TiVMn₂Ga in I4mm
functional: r2SCAN
remark: the magnetic order is undecided
largest atomic magnetic moment: 3.27 μ_B
magnetization: 0.51 T
magnitude of the spin polarization at the Fermi level: 45 %

NaUOsO6 in Cm
functional: r2SCAN
largest atomic magnetic moment: 1.18 μ_B
magnetization: 0.00 T
energy gain of the FM state over the most stable alternative spin configuration: -98 meV per magnetic atom

B₄Se₅S in P2₁/m
functional: HSE06
calculated electronic band gap: 2.50 eV

HfGeF6 in Fm-3m
functional: r2SCAN0
calculated smallest direct gap: 7.28 eV
mass density: 4.00 g/cm^3
energy relative to competing phases: 140 meV atom⁻¹

beta-Y₂NCl₃
functional: r2SCAN
E_form: -2.46 eV atom⁻¹

SrMg₂Sb₂ in P3̄m1
functional: r2SCAN
E_form: -0.94 eV atom⁻¹

NaAuF₄ in I4/mcm
functional: HSE06, on r2SCAN's cells
HSE06 bandgap pressure coefficient dE_g/dP: -29.1 meV per GPa
band-gap deformation potential ∂Eg/∂ln V calculated with HSE06: 1.14 eV

LiMnVO₄ in Imma
functional: r2SCAN+rVV10
magnetic moment: 0.00 μB per atom

Sr₂Mn₃PN₃ in Imm2
functional: r2SCAN
E_form: -0.69 eV atom⁻¹

LiCaRh₂In₂ in P2₁/m
functional: r2SCAN
compression modulus: 58 GPa

γ-MnS
functional: r2SCAN
spin polarisation of the current along its most favourable direction: 0.0 %
max. AM spin splitting: 0.00 eV
average AM spin splitting: 0.000 eV
energy gain of the most stable altermagnetic configuration over the lowest non-altermagnetic one: -49.6 meV per magnetic atom

NiMn₃O₈ in R3̄m
functional: r2SCAN+U
mass density: 4.54 g/cm^3
energy relative to competing phases: 122 meV atom⁻¹

RbBiMgPdO6 in P312
functional: PBEsol, at 300 K with vibrations
V(300 K) from PBEsol including phonons: 17.34 Å3/atom

CsTl₂GaF₆ in P2₁/c
functional: HSE06
calculated electronic band gap: 5.75 eV

BaMg₃Te₄ in I4̄2m
functional: r2SCAN+rVV10
mass density: 4.45 g/cm^3
energy relative to competing phases: 106 meV atom⁻¹
E_coh: 3.41 eV atom⁻¹

K₂AgTaS₄ in Fddd
functional: r2SCAN+rVV10
mass density: 3.81 g/cm^3
energy relative to competing phases: -4 meV atom⁻¹
E_coh: 4.39 eV atom⁻¹